crystal; space group; functional; result
rhombohedral HgGeI₂; R3m, No. 160; r2SCAN+rVV10; enthalpy of formation -0.15 eV/atom
Y2CrAgC; P4/mmm; r2SCAN; "ratio of absorption cross-section to particle volume for a small sphere suspended in water at wavelengths of 400 to 700 nm 19 μm²/μm³; ratio of absorption cross-section to particle volume for a small sphere suspended in water at wavelengths of 700 to 1350 nm 7.7 μm²/μm³"